Relaxed structures from a DFT study of Ce on Al's site in Al7BN8 (Cm)

They can include metastable forms and reference structures, such as a clean host or a free molecule. Learned potentials proposed many of the starting structures, and made any amorphous part.

A periodic cell (Al104B15CeN120, charge +2, atomic moments summing to 0.8 μB), relaxed in r2SCAN with forces of up to 0.10 eV/Å left:
240
Lattice="9.7746 -9.1373 5.2844 -9.7746 -9.1373 -5.2844 4.8652 -9.1373 -10.5552" pbc="T T T"
Al 0.052 -22.868 -13.137
Al 0.07 -19.819 -13.122
N -1.857 -19.7 -13.068
Al -4.911 -16.75 -13.095
Al 0.218 -16.784 -13.022
N -1.736 -17.05 -12.667
N 0.813 -21.344 -12.285
N -4.219 -15.247 -12.268
B -2.427 -18.386 -12.166
N 0.689 -18.34 -12.229
N 0.879 -15.245 -12.244
Al -2.388 -15.287 -12.148
N 2.973 -21.331 -10.672
N 2.983 -15.235 -10.658
N -1.953 -12.12 -10.693
N -1.914 -18.33 -10.596
Al -0.023 -12.186 -10.58
N 3.081 -24.354 -10.543
Al 0.118 -21.335 -10.529
Al -0.002 -18.307 -10.518
N 3.138 -18.287 -10.515
Al -4.91 -15.236 -10.541
N -1.745 -15.205 -10.467
Al 0.139 -15.225 -10.504
Al 4.876 -15.233 -10.546
N 3.104 -12.185 -10.544
N 5.319 -25.907 -9.631
Al 2.472 -22.871 -9.634
N 5.51 -22.832 -9.641
N 0.612 -19.799 -9.619
Al 2.486 -19.78 -9.639
N 5.486 -19.836 -9.626
N 0.601 -16.789 -9.63
Al 2.489 -16.795 -9.638
N -4.275 -16.73 -9.634
Al -2.397 -16.729 -9.6
N 5.488 -16.731 -9.629
N -4.293 -13.728 -9.637
Al -2.424 -13.714 -9.616
N 0.591 -13.664 -9.636
Al 2.482 -13.672 -9.642
N 5.482 -13.728 -9.635
N 0.579 -10.695 -9.649
Al 2.459 -10.701 -9.65
N 5.486 -10.629 -9.639
N 8.115 -23.47 -8.207
Al 4.986 -22.855 -7.854
Al 4.914 -19.748 -7.868
Al 4.939 -16.751 -7.857
Al 9.831 -16.748 -7.856
Al 0.059 -13.711 -7.854
Al 4.942 -13.694 -7.859
Al -4.835 -10.673 -7.858
Al 0.064 -10.652 -7.861
Al 4.938 -10.678 -7.859
N 3.064 -22.964 -7.795
Al 0.069 -19.819 -7.846
Al 9.829 -19.834 -7.839
N 3.024 -19.677 -7.796
N 3.025 -16.882 -7.799
Al 0.065 -16.745 -7.848
N -1.853 -16.629 -7.779
N 7.916 -16.614 -7.803
N -1.858 -13.814 -7.795
N 7.91 -13.84 -7.798
Al -4.829 -13.697 -7.849
N 3.025 -13.577 -7.805
N -6.745 -10.803 -7.828
N 3.022 -10.781 -7.812
N -1.852 -10.528 -7.781
N 2.989 -7.489 -7.779
N 7.873 -19.914 -7.727
N 10.359 -21.398 -7.03
N 0.659 -21.329 -6.989
Al 2.492 -21.326 -6.983
N 5.726 -21.265 -6.977
N 0.811 -18.279 -7.011
B 2.438 -18.275 -6.995
N 5.53 -18.262 -6.991
N 10.561 -18.293 -7.012
Al 7.363 -18.197 -6.956
N -4.073 -15.23 -7.016
B -2.445 -15.233 -6.986
N 0.647 -15.225 -7.001
Al 2.486 -15.228 -6.996
N 5.7 -15.225 -7.02
B 7.33 -15.218 -7
N 10.409 -15.24 -6.991
B -7.327 -12.198 -7.011
N -4.239 -12.179 -6.994
Al -2.399 -12.178 -6.971
N 0.812 -12.18 -7.019
B 2.441 -12.18 -7.006
N 5.533 -12.183 -6.998
Al 7.371 -12.211 -6.97
Al 2.471 -9.151 -6.973
N -4.059 -9.131 -7.036
B -2.433 -9.13 -7.006
N 0.637 -9.144 -6.987
N 5.703 -9.147 -7.003
B 7.185 -20.9 -6.761
N 2.968 -18.28 -5.408
N 12.708 -18.29 -5.403
N -1.917 -15.229 -5.401
N 7.862 -15.228 -5.4
N -6.79 -12.209 -5.41
N 2.972 -12.173 -5.422
N -1.941 -9.134 -5.387
N 2.972 -6.095 -5.392
N 3.117 -21.327 -5.255
Al 0.113 -18.278 -5.257
Al 4.862 -18.266 -5.277
Al 14.592 -18.299 -5.29
Al -0.02 -15.229 -5.287
N 3.129 -15.229 -5.276
Al 5.006 -15.226 -5.268
Al 9.763 -15.234 -5.271
Al -4.892 -12.196 -5.275
N -1.754 -12.186 -5.255
Al 0.12 -12.182 -5.263
Al 4.87 -12.185 -5.285
N -6.574 -9.245 -5.334
Al -4.692 -9.183 -5.286
Al -0.025 -9.139 -5.272
N 3.13 -9.139 -5.255
Al 0.122 -6.102 -5.256
Al 4.971 -21.313 -5.214
N 8.008 -18.258 -5.242
Al 9.888 -18.27 -5.25
N 8.017 -12.193 -5.249
Al 5.004 -9.146 -5.238
N 0.602 -19.821 -4.353
Al 2.476 -19.832 -4.377
Al -2.398 -16.786 -4.368
N 5.497 -16.773 -4.371
Al 7.376 -16.764 -4.357
N 0.6 -16.726 -4.369
Al 2.479 -16.722 -4.402
Al 12.26 -16.723 -4.363
N -4.274 -13.687 -4.358
Al -2.395 -13.677 -4.368
N 0.605 -13.732 -4.374
Al 2.482 -13.727 -4.42
N 5.504 -13.679 -4.378
Al 7.382 -13.685 -4.366
Al -7.278 -10.689 -4.377
N 0.605 -10.636 -4.36
Al 2.487 -10.63 -4.37
Al 2.485 -7.655 -4.359
Al -2.397 -7.585 -4.357
N 0.604 -7.647 -4.356
N 0.594 -4.549 -4.356
Al 2.475 -4.541 -4.361
N 5.486 -19.761 -4.348
Al 7.362 -19.706 -4.305
N 10.379 -16.73 -4.35
N 10.375 -13.74 -4.343
N -4.26 -10.703 -4.344
Al -2.379 -10.71 -4.35
N 5.487 -10.697 -4.35
Al 7.363 -10.744 -4.314
N -4.377 -7.58 -4.332
Ce -7.115 -7.494 -4.192
Al -4.762 -4.688 -2.659
Al 0.061 -16.769 -2.594
Al 9.849 -16.764 -2.573
Al 4.954 -16.742 -2.604
N 3.034 -16.638 -2.568
N 3.043 -13.802 -2.6
Al 0.07 -13.692 -2.599
Al 4.967 -13.706 -2.612
Al 9.838 -13.695 -2.57
Al 0.085 -10.683 -2.579
Al 4.95 -10.647 -2.574
Al 0.074 -7.615 -2.578
Al 4.952 -7.631 -2.568
Al 0.078 -4.587 -2.57
N -1.855 -16.888 -2.522
N 7.932 -16.882 -2.517
N -1.843 -13.589 -2.525
N 7.928 -13.579 -2.517
N -1.827 -10.811 -2.516
N 7.926 -10.796 -2.496
N 3.035 -10.53 -2.522
N 3.035 -7.747 -2.517
N -1.856 -7.515 -2.518
N -1.831 -4.709 -2.514
N 3.03 -4.452 -2.522
Al 2.491 -18.297 -1.757
N 0.817 -15.231 -1.76
B 2.469 -15.205 -1.849
N 5.573 -15.23 -1.769
N 0.654 -18.276 -1.716
Al -2.397 -15.233 -1.719
Al 7.41 -15.23 -1.718
N 10.59 -15.225 -1.725
B 12.212 -15.231 -1.696
B -2.422 -12.206 -1.718
N 0.673 -12.195 -1.713
Al 2.511 -12.177 -1.721
N 5.709 -12.182 -1.743
B 7.346 -12.181 -1.712
Al -2.339 -9.182 -1.684
N 0.823 -9.146 -1.733
B 2.452 -9.142 -1.72
N 5.54 -9.142 -1.706
Al 7.381 -9.144 -1.686
B -2.394 -6.098 -1.683
N 0.656 -6.104 -1.712
Al 2.496 -6.101 -1.7
Al -2.411 -3.073 -1.713
N 0.821 -3.049 -1.735
N 3.062 -15.082 -0.403
Al 4.99 -15.161 -0.056
N 7.88 -12.171 -0.12
N 2.978 -9.143 -0.107
Al 0.06 -15.203 -0.019
N 8.012 -15.247 0.024
Al -0.001 -12.186 -0.005
N 3.161 -12.162 0.024
Al 5.048 -12.173 0.016
Al 9.772 -12.179 0.007
Al 0.146 -9.141 0.027
Al 4.877 -9.137 0.009
N 8.013 -9.142 0.037
N 3.138 -6.098 0.022
Al 5.014 -6.096 0.028
Al 0.12 -3.051 0.017
Al 2.515 -13.67 0.817
N 5.594 -13.71 0.874
Al 7.447 -13.726 0.909
Al 2.489 -10.689 0.92
N 5.484 -10.632 0.939
Al 7.376 -10.629 0.924
Al 2.5 -7.582 0.912
N 5.498 -7.643 0.924
Al 2.496 -4.615 0.913
Al 9.832 -10.66 2.705
N 7.909 -10.553 2.768
B 7.327 -9.151 3.562

A periodic cell (Al41B6CeN48, charge -2, atomic moments summing to 0.9 μB), relaxed in r2SCAN with forces of up to 0.75 eV/Å left:
96
Lattice="9.7657 0 0.0055 4.8829 -9.1373 0.0027 -0.0177 0 -10.5579" pbc="T T T"
N 12.815 -6.071 -10.544
Al 4.897 -6.041 -10.516
Al 9.766 -6.026 -10.516
Al 4.907 -3.052 -10.529
N 8.035 -3.024 -10.489
Al 9.901 -3.031 -10.516
N 10.369 -7.615 -9.651
Al 2.544 -1.591 -9.683
N 5.128 -7.628 -9.621
Ce 7.443 -7.587 -9.627
Al 12.305 -7.591 -9.618
Al 2.492 -4.601 -9.614
N 5.522 -4.554 -9.617
N 10.419 -4.537 -9.618
N 5.553 -1.585 -9.594
Al 7.401 -1.565 -9.581
N 10.42 -1.471 -9.635
Al 7.462 -4.579 -9.512
Al 9.738 -4.628 -7.874
Al 4.892 -7.59 -7.798
Al 9.812 -7.537 -7.822
N 3.082 -4.708 -7.792
Al 5.003 -4.556 -7.832
N 7.953 -1.55 -7.768
N 3.047 -1.465 -7.832
Al 4.952 -1.481 -7.842
Al 9.864 -1.533 -7.841
N 12.767 -7.454 -7.731
N 7.865 -4.194 -7.66
N 7.98 -7.907 -7.465
Al 7.497 -6.06 -7.101
N 10.438 -9.113 -6.981
N 5.595 -6.087 -7
N 10.652 -6.057 -6.962
B 12.237 -6.085 -6.967
Al 2.494 -3.086 -7.001
N 10.419 -3.073 -6.999
N 5.691 -2.987 -6.978
N 0.815 -0.005 -6.997
Al 12.26 -9.096 -6.939
B 7.343 -2.953 -6.942
B 2.491 -0.041 -6.905
N 12.81 -6.084 -5.37
N 2.986 -0.12 -5.375
Al 9.768 -9.125 -5.268
Al 4.941 -6.084 -5.281
N 8.037 -6.072 -5.263
N 3.13 -3.083 -5.27
Al 4.999 -3.019 -5.251
N 7.868 -2.978 -5.348
Al 9.765 -3.045 -5.282
N 12.928 -9.123 -5.218
Al 9.908 -6.089 -5.243
Al 0.151 -0.003 -5.241
N 5.548 -7.583 -4.357
Al 7.44 -7.648 -4.428
N 10.458 -7.628 -4.378
Al 2.501 -4.559 -4.371
N 5.502 -4.569 -4.361
Al 7.375 -4.568 -4.424
Al 2.496 -1.617 -4.359
Al 12.32 -7.624 -4.346
N 10.384 -4.536 -4.338
N 10.387 -1.557 -4.339
N 5.504 -1.487 -4.334
Al 7.386 -1.461 -4.329
N 8.074 -7.907 -2.743
Al 9.865 -7.667 -2.61
Al 5.067 -7.6 -2.566
N 7.889 -4.567 -2.591
Al 9.83 -4.593 -2.565
Al 4.935 -4.505 -2.598
N 3.035 -1.82 -2.552
Al 4.945 -1.521 -2.567
Al 9.879 -1.514 -2.561
N 12.895 -7.723 -2.504
N 3.041 -4.488 -2.531
N 7.974 -1.369 -2.5
Al 2.573 -0.158 -1.789
N 5.807 -0.018 -1.77
N 5.601 -9.136 -1.68
N 10.416 -6.122 -1.733
Al 12.25 -6.117 -1.713
N 5.733 -5.989 -1.714
B 2.485 -3.109 -1.739
N 10.592 -3.067 -1.72
N 5.565 -3.022 -1.7
Al 7.406 -2.961 -1.657
B 7.382 -0.021 -1.718
B 7.25 -5.596 -1.632
N 7.951 -5.784 -0.401
N 3.351 -0.297 -0.151
N 3.028 -3.132 -0.134
N 7.841 -0.034 -0.122
Al 5.165 -0.064 -0.012
Al 9.71 -0.023 0.001

A periodic cell (Al104B15CeN120, charge -2, atomic moments summing to 0.9 μB), relaxed in r2SCAN with forces of up to 0.23 eV/Å left:
240
Lattice="9.7746 -9.1373 5.2844 -9.7746 -9.1373 -5.2844 4.8652 -9.1373 -10.5552" pbc="T T T"
Al -0.036 -13.765 -13.173
Al 0.064 -22.853 -13.144
N -1.834 -19.763 -13.109
Al -4.911 -16.727 -13.084
Al 0.016 -16.692 -13.112
N -1.807 -17.04 -12.725
Al -2.297 -15.179 -12.385
N 0.818 -21.324 -12.288
N 0.658 -18.271 -12.286
N -4.2 -15.229 -12.3
N 0.873 -15.216 -12.268
B -2.428 -18.264 -12.143
N 2.979 -21.311 -10.686
N 2.995 -15.23 -10.67
N 3.047 -24.302 -10.57
N -1.933 -18.342 -10.568
Al -0.029 -18.276 -10.576
Al -4.861 -15.222 -10.58
N -1.753 -15.195 -10.557
Al -0.026 -12.183 -10.575
N -1.922 -12.124 -10.621
Al 4.891 -24.303 -10.535
Al 0.103 -21.317 -10.541
Al 4.887 -21.313 -10.538
N 3.131 -18.266 -10.548
Al 0.116 -15.219 -10.545
N 3.137 -12.194 -10.545
Al 2.482 -19.759 -9.67
N 0.599 -16.776 -9.65
Al 2.482 -16.78 -9.662
Al -2.385 -16.7 -9.671
Al -2.391 -13.717 -9.665
Al 2.493 -13.68 -9.653
Al 2.476 -10.714 -9.658
N 5.516 -10.637 -9.65
N 5.058 -25.911 -9.634
Al 2.461 -22.845 -9.639
N 5.503 -22.816 -9.628
N 0.602 -19.773 -9.648
N 5.493 -19.808 -9.629
N -4.272 -16.726 -9.646
N 5.501 -16.729 -9.635
N -4.273 -13.722 -9.648
N 0.616 -13.674 -9.641
N 5.498 -13.741 -9.634
N 0.612 -10.693 -9.645
Al 0.067 -19.816 -7.869
Al 4.94 -19.764 -7.854
Al 9.828 -19.82 -7.853
Al 4.952 -16.755 -7.86
Al 0.069 -16.741 -7.873
Al 9.835 -16.746 -7.86
Al -4.81 -13.707 -7.873
Al 0.071 -13.718 -7.871
Al 4.958 -13.698 -7.859
N -6.742 -10.965 -7.857
Al -4.827 -10.682 -7.864
Al 0.081 -10.653 -7.871
Al 4.974 -10.67 -7.863
N 3.042 -22.972 -7.811
Al 4.979 -22.837 -7.847
N 7.921 -19.831 -7.782
N 3.023 -19.679 -7.839
N 3.036 -16.872 -7.829
N -1.847 -16.621 -7.809
N 7.922 -16.609 -7.796
N 7.922 -13.856 -7.797
N -1.844 -13.834 -7.807
N 3.042 -13.581 -7.807
N 3.046 -10.781 -7.817
N -1.818 -10.538 -7.795
N 7.861 -22.469 -7.664
N 2.973 -7.476 -7.744
B -7.295 -12.251 -7.058
N 0.663 -21.322 -7.002
Al 2.507 -21.329 -7.005
N 5.666 -21.268 -6.993
N 10.411 -21.347 -7.007
B 7.326 -21.242 -6.954
N 0.806 -18.279 -7.036
B 2.456 -18.305 -7.027
N 5.54 -18.256 -6.993
N 10.591 -18.276 -7.029
Al 7.382 -18.235 -6.961
N -4.055 -15.235 -7.023
B -2.423 -15.231 -7.013
N 0.663 -15.23 -7.006
Al 2.505 -15.238 -6.997
N 5.71 -15.224 -7.017
B 7.355 -15.227 -7.003
N 10.421 -15.232 -7.008
N -4.219 -12.196 -7.006
Al -2.379 -12.184 -6.996
N 0.832 -12.184 -7.029
B 2.46 -12.182 -7.013
N 5.541 -12.189 -6.992
Al 7.387 -12.211 -6.983
N -3.97 -9.176 -7.045
B -2.402 -9.163 -7.015
N 0.657 -9.148 -6.99
Al 2.49 -9.149 -6.971
N 5.675 -9.142 -6.994
N 2.975 -18.314 -5.508
N 12.697 -18.32 -5.435
N -1.894 -15.233 -5.407
N 7.895 -15.223 -5.399
N -6.774 -12.286 -5.425
N 2.978 -12.181 -5.422
N -6.464 -9.445 -5.432
N -1.887 -9.142 -5.384
N 2.998 -6.097 -5.404
N 3.128 -21.341 -5.28
Al 5.004 -21.305 -5.251
Al 0.136 -18.275 -5.268
Al 4.877 -18.26 -5.275
Al 9.93 -18.268 -5.255
Al 14.57 -18.321 -5.302
Al 0.003 -15.236 -5.29
N 3.14 -15.248 -5.265
Al 5.025 -15.24 -5.257
Al 9.799 -15.233 -5.273
Al -4.878 -12.202 -5.288
N -1.729 -12.189 -5.275
Al 0.138 -12.177 -5.279
Al 4.878 -12.194 -5.279
Al -4.653 -9.214 -5.305
Al 0 -9.132 -5.274
Al 0.11 -6.098 -5.258
N 8.048 -18.26 -5.245
N 8.002 -12.202 -5.245
N 3.133 -9.147 -5.247
Al 5.01 -9.148 -5.24
N 0.623 -19.82 -4.366
Al 2.508 -19.846 -4.399
N 5.488 -19.756 -4.353
Al -2.363 -16.786 -4.363
Al 2.525 -16.802 -4.425
N 5.564 -16.771 -4.394
Al 7.418 -16.77 -4.367
N 0.634 -16.726 -4.372
N 10.438 -16.726 -4.358
Al 12.369 -16.715 -4.368
N -4.26 -13.699 -4.367
Al -2.386 -13.674 -4.39
N 0.606 -13.727 -4.38
Al 2.479 -13.738 -4.421
N 5.49 -13.688 -4.351
Al 7.38 -13.694 -4.356
Al -7.229 -10.748 -4.4
N -4.203 -10.738 -4.352
Al -2.349 -10.708 -4.36
N 0.62 -10.638 -4.356
Al 2.501 -10.634 -4.361
Ce -7.245 -7.633 -4.355
N -4.325 -7.625 -4.388
Al -2.427 -7.59 -4.367
N 0.63 -7.637 -4.361
Al 2.509 -7.643 -4.37
N 0.619 -4.552 -4.366
Al 2.504 -4.556 -4.381
Al 7.379 -19.732 -4.339
N 10.364 -13.718 -4.345
N 5.478 -10.705 -4.342
Al 7.361 -10.737 -4.319
N 3.199 -17.101 -2.779
Al 4.988 -16.82 -2.615
Al 9.879 -16.761 -2.585
Al 0.156 -16.745 -2.578
N 3 -13.715 -2.596
Al 4.954 -13.736 -2.567
Al 9.832 -13.696 -2.567
Al 0.043 -13.635 -2.612
Al 0.081 -10.652 -2.575
Al 4.962 -10.655 -2.564
Al -4.794 -10.648 -2.595
Al 0.073 -7.603 -2.589
Al 4.973 -7.628 -2.584
Al 0.084 -4.593 -2.584
N -1.793 -16.86 -2.526
N 7.966 -16.874 -2.523
N -1.849 -13.563 -2.547
N 7.918 -13.591 -2.507
N -1.822 -10.783 -2.518
N 7.921 -10.809 -2.495
N 3.047 -10.508 -2.515
N 3.055 -7.752 -2.525
N -1.834 -7.494 -2.537
N -1.814 -4.699 -2.524
N 3.049 -4.511 -2.544
Al 2.55 -18.457 -1.795
N 0.695 -18.284 -1.704
N 5.53 -15.267 -1.729
Al 7.372 -15.25 -1.701
Al -2.387 -15.219 -1.74
N 10.585 -15.22 -1.721
B 12.214 -15.244 -1.703
N 0.826 -15.13 -1.734
B -2.425 -12.176 -1.72
N 0.665 -12.159 -1.71
N 5.703 -12.193 -1.726
B 7.346 -12.192 -1.699
Al 2.504 -12.105 -1.664
Al -2.382 -9.13 -1.717
N 0.837 -9.126 -1.738
B 2.475 -9.124 -1.723
N 5.556 -9.139 -1.715
Al 7.397 -9.137 -1.705
B -2.418 -6.078 -1.714
N 0.674 -6.103 -1.716
Al 2.513 -6.121 -1.704
Al -2.392 -3.067 -1.718
N 0.829 -3.07 -1.748
B 2.345 -14.739 -1.637
N 3.028 -14.952 -0.402
N 7.892 -12.185 -0.118
N 2.997 -9.136 -0.122
Al 4.862 -15.171 0.029
N 8.009 -15.239 0.031
Al 5.013 -12.172 0.036
Al 9.784 -12.185 0.001
Al 0.14 -9.133 0.018
Al 4.897 -9.137 0.005
N 8.035 -9.139 0.022
Al 0.015 -6.098 0.001
N 3.155 -6.125 0.02
Al 5.031 -6.105 0.019
Al 0.15 -3.062 0.009
N 3.14 -12.162 0.061
N 5.55 -13.689 0.916
Al 7.398 -13.733 0.924
Al 2.51 -10.677 0.945
N 5.518 -10.625 0.923
Al 7.394 -10.634 0.91
Al 2.511 -7.598 0.918
N 5.526 -7.644 0.923
Al 2.514 -4.642 0.912
Al 2.576 -13.714 1.04
Al 9.858 -10.66 2.698
N 7.942 -10.548 2.751
B 7.343 -9.164 3.564

A periodic cell (Al41B6CeN48, charge -2, atomic moments summing to 0.9 μB), relaxed in r2SCAN with forces of up to 0.31 eV/Å left:
96
Lattice="9.7657 0 0.0055 4.8829 -9.1373 0.0027 -0.0177 0 -10.5579" pbc="T T T"
Al 4.876 -6.053 -10.531
N 12.781 -6.022 -10.533
Al 4.799 -3.045 -10.498
N 8.04 -3.003 -10.519
Al 9.926 -3.028 -10.538
N 5.074 -7.633 -9.614
N 10.304 -7.597 -9.613
Al 12.283 -7.558 -9.622
N 5.495 -4.567 -9.634
N 10.378 -4.564 -9.613
Al 2.521 -4.473 -9.565
Al 7.374 -4.496 -9.645
Al 2.594 -1.748 -9.59
N 5.554 -1.572 -9.604
Al 7.388 -1.558 -9.6
N 10.421 -1.462 -9.643
Ce 7.388 -7.814 -9.535
Al 4.868 -4.525 -7.871
Al 4.866 -1.555 -7.871
Al 4.797 -7.552 -7.793
Al 9.914 -7.633 -7.752
Al 9.863 -4.541 -7.84
N 7.934 -4.426 -7.778
N 7.971 -1.645 -7.779
Al 9.91 -1.481 -7.847
N 12.685 -7.543 -7.733
N 2.988 -4.896 -7.704
N 2.983 -1.111 -7.701
N 8.065 -7.652 -7.403
Al 2.577 -3.026 -7.206
N 5.676 -9.031 -6.986
N 5.522 -6.056 -6.987
N 10.567 -6.078 -6.956
N 5.738 -3.045 -7
B 7.352 -3.038 -6.993
N 10.463 -3.016 -7.01
N 5.545 -0.067 -6.957
B 7.403 -9.016 -6.851
B 12.192 -6.127 -6.942
Al 7.369 -6.014 -6.879
Al 7.366 -0.059 -6.942
N 12.745 -6.13 -5.351
N 3.136 -3.047 -5.372
N 7.882 -3.028 -5.394
N 7.85 -9.119 -5.27
Al 4.871 -6.072 -5.259
Al 5 -3.033 -5.276
Al 9.784 -3.031 -5.306
Al 4.865 -0.008 -5.252
Al 5.002 -9.104 -5.241
N 12.894 -9.134 -5.214
Al 9.857 -6.084 -5.229
N 7.988 -6.036 -5.148
Al 2.496 -4.532 -4.449
N 10.38 -4.526 -4.374
Al 2.481 -1.59 -4.437
Al 7.379 -1.492 -4.352
N 10.367 -1.533 -4.372
N 5.492 -7.565 -4.324
Al 7.373 -7.558 -4.298
N 10.366 -7.635 -4.341
Al 12.249 -7.646 -4.329
N 5.486 -4.566 -4.347
Al 7.357 -4.538 -4.337
N 5.504 -1.508 -4.343
Al 9.824 -7.605 -2.563
Al 9.821 -4.563 -2.601
N 3.033 -4.473 -2.623
Al 4.94 -4.534 -2.571
N 3.024 -1.709 -2.644
Al 4.932 -1.55 -2.575
Al 9.843 -1.51 -2.59
N 12.816 -7.736 -2.492
Al 4.969 -7.608 -2.547
N 7.918 -7.51 -2.469
N 7.907 -4.635 -2.535
N 7.932 -1.388 -2.518
B 2.462 -3.089 -1.814
N 10.561 -3.046 -1.776
Al 2.529 -0.111 -1.755
N 5.729 0 -1.779
N 5.692 -6.064 -1.704
N 10.421 -6.078 -1.745
Al 12.252 -6.059 -1.719
B 7.354 -5.998 -1.682
N 5.538 -3.035 -1.678
Al 7.381 -3.016 -1.67
N 0.674 -0.001 -1.696
B 7.332 0 -1.737
N 2.948 -3.136 -0.356
N 7.942 -5.902 -0.234
N 3.322 -0.365 -0.143
N 7.793 -0.014 -0.135
Al 9.816 -6.038 -0.007
Al 5.132 -0.069 -0.004
Al 9.672 -0.033 -0.007

A periodic cell (Al41B6CeN48, charge +2, net moment 1 μB), relaxed in HSE06:
96
Lattice="9.7657 0 0.0055 4.8829 -9.1373 0.0027 -0.0177 0 -10.5579" pbc="T T T"
N 12.83 -6.058 -10.542
N 8.011 -2.986 -10.516
Al 9.895 -2.998 -10.537
Al 7.366 -4.505 -9.742
N 10.442 -4.525 -9.672
Al 2.455 -1.513 -9.65
N 5.321 -7.596 -9.622
N 10.245 -7.537 -9.608
Al 12.226 -7.54 -9.635
Al 2.518 -4.552 -9.644
N 5.489 -4.521 -9.637
N 5.469 -1.529 -9.604
Al 7.334 -1.53 -9.615
N 10.336 -1.444 -9.618
Ce 7.513 -7.447 -9.494
N 8.106 -5.209 -8.229
Al 9.848 -4.656 -7.931
Al 4.858 -7.592 -7.813
Al 9.974 -7.584 -7.753
N 12.737 -7.459 -7.773
N 3.064 -4.681 -7.785
Al 4.982 -4.554 -7.846
Al 4.892 -1.471 -7.85
Al 9.817 -1.54 -7.836
N 2.981 -1.409 -7.777
N 7.867 -1.62 -7.724
N 7.994 -7.908 -7.381
N 5.536 -6.089 -6.985
N 10.65 -6.058 -6.962
Al 2.441 -3.075 -6.984
N 10.347 -3.097 -7.033
N 5.725 -2.968 -6.974
N 0.79 -0.003 -6.998
N 5.54 -0.008 -6.954
Al 12.25 -9.073 -6.923
Al 7.359 -6.12 -6.875
B 12.229 -6.051 -6.944
B 2.42 -0.106 -6.894
B 7.175 -2.595 -6.759
N 12.744 -6.06 -5.379
N 7.813 -2.941 -5.424
Al 4.862 -6.065 -5.255
N 3.094 -3.023 -5.267
Al 9.74 -3.014 -5.3
N 2.951 -0.023 -5.344
Al 4.992 -9.11 -5.23
Al 9.744 -9.122 -5.237
N 12.886 -9.091 -5.218
N 8.019 -6.033 -5.208
Al 9.9 -6.045 -5.229
Al 4.954 -3.009 -5.22
N 5.49 -7.561 -4.353
Al 7.362 -7.555 -4.35
N 10.362 -7.611 -4.357
N 5.47 -4.555 -4.365
Al 2.476 -4.506 -4.358
Al 7.335 -4.528 -4.382
N 10.361 -4.488 -4.365
N 10.342 -1.53 -4.352
Al 12.245 -7.602 -4.337
Al 2.451 -1.574 -4.332
N 5.479 -1.475 -4.33
Al 7.353 -1.407 -4.293
Al 4.947 -7.592 -2.576
Al 9.824 -7.566 -2.584
N 7.903 -4.611 -2.586
Al 4.946 -4.511 -2.58
Al 9.825 -4.524 -2.597
Al 4.932 -1.507 -2.56
Al 9.83 -1.476 -2.564
N 12.796 -7.718 -2.499
N 7.905 -7.455 -2.538
N 3.033 -4.395 -2.521
N 3.017 -1.645 -2.518
N 7.915 -1.337 -2.484
N 5.695 -6.049 -1.751
B 7.341 -6.021 -1.831
N 10.433 -6.048 -1.764
N 5.532 -9.099 -1.694
Al 7.368 -9.126 -1.738
N 10.585 -9.097 -1.746
B 12.202 -9.098 -1.721
Al 12.262 -6.05 -1.727
B 2.449 -3.02 -1.728
N 5.543 -3.008 -1.702
Al 7.379 -2.994 -1.698
N 10.585 -3.006 -1.734
N 7.921 -5.92 -0.387
N 12.674 -9.106 -0.094
N 2.988 -3.021 -0.132
Al 14.575 -9.116 0.002
Al 4.936 -6.034 -0.011
Al 9.85 -5.973 -0.05
Al 4.874 -3.011 0.002
N 3.186 -0.067 -0.03
Al 5.071 -0.005 0
